First-principles data

## wurtzite AlN (P63mc), Na on Al's site, charge -1, spin 1/2, about Cs symmetry, nucleus: Al with 4 N at 1.87 to 1.91 Å, 1.91 Å from the atom with the most spin
r²SCAN on HSE06 geometries results
aluminum-27 nuclear quadrupole coupling eQV_zz/h: 5.66 MHz
net unpaired spin inside the atomic Voronoi polyhedron: -0.002 electrons

## θ-Al2O3 (C2/m, monoclinic), F-for-O substitution paired with a F-for-O substitution (F_O–F_O), charge -1, spin 1/2, on the O site with 3 Al at a mean 1.83 Å and the O site with 3 Al at a mean 1.79 Å, about C1 symmetry, nucleus: Al with 3 O at 1.79 to 1.85 Å and 1 Al at 2.46 Å, 2.46 Å from the atom with the most spin
DD-PBE0 on HSE06 geometries results
aluminum-27 nuclear quadrupole coupling eQV_zz/h: 13.1 MHz
net unpaired spin inside the atomic Voronoi polyhedron: 0.157 electrons